First-principles data

Crystal & Case & Method & Remark & ΔEFS vs. neutral site + HCl(g) [eV] \\
\hline
O vacancy near the interface of SiO2 on Si-strained Si0.75Ge0.25(001) & 5.7 Å into the amorphous SiO2 from interface 1, total charge 0, reaction: Si-Si + HCl → Si-Cl + H-Si & HISS & one path at one site in one model; an end point may not be fully relaxed; may include a change elsewhere in the stack; not checked against measurements & -1.44 \\